First-principles data

1. bare (010) β-Ga$_{2}$O$_{3}$, O atom (bonded to H and C; donating an H bond to O) of intact adsorbed acetic acid, coverage = 0.73/nm2: HSE06 ΔSCF on r2SCAN+rVV10 geometries (remark: its lab check passed, but had no case like this; the surface is metastable, as it has a lower form; at best metastable, as a reacted form is lower; a bond of the surface opens) core-level O 1s binding energy (from the vacuum level of the adsorbate-free surface, calibrated to one measured line) 537.48 eV, core-level O 1s binding-energy shift (relative to the substrate's own line) 1.19 eV